DFT results

Calculations on Zr₅MnSb₂ in #140 with MS-PBEl yield a net spin moment of 0.19 μ_B/atom. With HSE03, we obtain for a (11-20)-oriented film of PtFeO₂ (roughly 8 angstroms thick, using the ordered phase's crystallographic axes, outermost iron atoms replaced by chromium) a net spin moment of 0.39 μ_B/atom. With r²SCAN-L, we obtain for CrRu in #221 a net spin moment of 1.03 μ_B/atom. Calculations on VSnSSe₃ in #6 with r²SCAN+D3(BJ) yield a net spin moment of 0.17 μ_B/atom. With hybrid DFT (HSE06), we obtain for the SrLaCoH₆(110) surface in #216 (film 10.3 angstroms in thickness) a net spin moment of 0.22 μ_B/atom. Calculations on the (10-10) surface of Mn2Rh3Sb in P-3m1 (15.0 Å film) with hybrid DFT (HSE06) yield a net spin moment of 1.59 μ_B/atom. Calculations on the Co₂Pd₂Ni₃(010) surface in #44 (film 8.8 angstroms in thickness) with DFT (r2SCAN) yield a net spin moment of 1.02 μ_B/atom. With HISS, we obtain for the (110) surface of TiVO4 in Pmma (6.6 Å film) a net spin moment of 0.17 μ_B/atom. With hybrid DFT (HSE06), we obtain for the (101) surface of FeAuZn in P4/nmm (11.3 Å film) a net spin moment of 0.99 μ_B/atom. Calculations on a (10-11)-oriented film of FeSn (approximately 8 Å thick, with Pb on the outermost Sn sites) with DFT (LDA) yield a net spin moment of 0.96 μ_B/atom. With DFT-PBEsol, we obtain for the (010) surface of FeCr2Se4 in C2/m (7.2 Å film) a net spin moment of 0.86 μ_B/atom. Calculations on Mn₇P₄ in #187 with BEEF-vdW yield a net spin moment of 1.41 μ_B/atom. Calculations on a two-dimensional crystal of Hf₃VS₄Se₄ in #6 (1 monolayer) with DFT (r2SCAN) yield a net spin moment of 0.09 μ_B/atom. With rVV10+SOC, we obtain for CoPt2Ni in P4/mmm a net spin moment of 0.76 μ_B/atom. With DFT (r2SCAN), we obtain for the Ta₅Nb₂Co₆(10-11) surface in #166 (film 4.2 angstroms in thickness) a net spin moment of 0.47 μ_B/atom. Calculations on the NaTmS₂O₈(010) surface in #11 (film 3.4 angstroms in thickness) with HISS yield a net spin moment of 0.17 μ_B/atom. With mBEEF, we obtain for CuRuBr6 in C2/m a net spin moment of 0.25 μ_B/atom. With DFT-PBEsol, we obtain for Mn₃FeCoPd₂Ni in #12 a net spin moment of 2.17 μ_B/atom. Calculations on Zr₃TiFe₄H₄ in #42 with DFT-PBEsol yield a net spin moment of 0.30 μ_B/atom. With hybrid DFT (HSE06), we obtain for the Hf₂Co₄Ga₃(010) surface in #12 (film 8.6 angstroms in thickness) a net spin moment of 0.49 μ_B/atom. Calculations on half-Heusler TmNiSb with DFT-PBEsol yield a net spin moment of 0.57 μ_B/atom. With r²SCAN+rVV10, we obtain for NaCrF₆ in #225 a net spin moment of 0.12 μ_B/atom. With DFT (LDA), we obtain for a two-dimensional crystal of Zr₂VTe₆ in #12 (2-layer-thick film) a net spin moment of 0.16 μ_B/atom. With DFT (r2SCAN), we obtain for the Pt₅Ni(10-10) surface in #189 (film 12.2 angstroms in thickness) a net spin moment of 0.50 μ_B/atom. Calculations on a (110)-oriented film of PdNi₄ (around 9 Å thick, {100} surface in the parent cubic setting) with DFT-PBEsol yield a net spin moment of 0.63 μ_B/atom. Calculations on the VGaO₃(010) surface in #63 (film 6.0 angstroms in thickness) with DFT (r2SCAN) (remark: not the ground state) yield a net spin moment of 0.40 μ_B/atom. Calculations on the Fe₅NiAl₆(010) surface in #65 (film 6.0 angstroms in thickness) with DFT-PBEsol yield a net spin moment of 0.68 μ_B/atom. With hybrid DFT (HSE06), we obtain for ErSeO3Cl in Pnma a net spin moment of 0.50 μ_B/atom. With DFT-PBEsol, we obtain for Fe2Ir3 in R-3m a net spin moment of 0.94 μ_B/atom. Calculations on the (100) surface of Np2Pt2In in P4/mbm (11.4 Å film) with DFT (LDA) yield a net spin moment of 1.49 μ_B/atom. Calculations on Ti₂Fe₃Pt₄ in #12 with DFT-PBEsol yield a net spin moment of 0.83 μ_B/atom. Calculations on the orthorhombic perovskite ScCrO₃(001) surface (film 5.0 angstroms in thickness) with DFT-PBEsol (remark: not the ground state) yield a net spin moment of 0.60 μ_B/atom.